DFT results

GGA-PBEsol predicts that GdCoGe3 in Fmm2 has a calculated band gap of 0.0 eV.
HSE gives Rh5Ni in #123 (under 4 GPa) a calculated band gap of 0.0 eV.
r²SCAN predicts that Ti3RuZn2 in #123 has a calculated band gap of 0.0 eV.
LDA predicts that NaRb2TlF6 in R-3 has a calculated band gap of 3.6 eV.
evGW@r2SCAN predicts that Be2CdSSe2 in #36 has a calculated band gap of 4.3 eV.
HSE predicts that KLiCdTe2 in I-4m2 has a calculated band gap of 2.2 eV.
GGA-PBEsol gives TaTi2C3 in #187 a calculated band gap of 0.0 eV.
B3PW91 predicts that SrCdO2 in #166 has a calculated band gap of 3.4 eV.